Formula, Symmetry, Functional, Lowest zone-center optical phonon frequency (negative if imaginary) [cm⁻¹]
rhombohedral BaMgPdCd, "R3m, No. 160", HSE06, 57.99